Compound  Symmetry  Case  Method  Time to peak potential energy [fs]  PKA displacement at the potential energy maximum [Å]  Minimum Si–Si distance reached in the cell [Å]
Si  Fd-3m  Si recoil, one simulation of a primary knock-on atom with 4 bonds to silicon, 0 K cell of 144 atoms, launched with 11.9 eV roughly 3° off [311] and 32° from head-on toward a bonded neighbor, launch line passing 1.2 Å from the silicon atom 2.0 Å ahead  r2SCAN molecular dynamics  79.2  2.59  1.79